1. La2Lu4O9 (lanthanum lutetium oxide) in C2/m, monoclinic: r2SCAN calculated electronic band gap 4.10 eV